{"compound": "InAlN2(3 2 0) surface", "space_group": "Pna21", "method": "r2SCAN meta-GGA", "γ_surf [J m⁻²]": 1.93}